Calculated properties

Calculations on dissociative electron attachment to BCl2(N,N'-dimethylacetamidinate) in the gas phase, giving BCl2⁻ + the neutral N,N'-dimethylacetamidinyl radical (Me-amd: N,N'-dimethylacetamidinato) with CCSD(T)//ωB97X-D3(BJ) (remark: not checked against measurements) yield a thermochemical threshold energy at 0 K of 3.92 eV.
With ωB97M-V//ωB97X-D3(BJ), we obtain for the gas-phase ion-pair formation e⁻ + NbCl5(OMe2) → NbCl5⁻ + Me2O⁺ + e⁻ (remark: not checked against measurements) a thermochemical threshold energy at 0 K of 7.11 eV.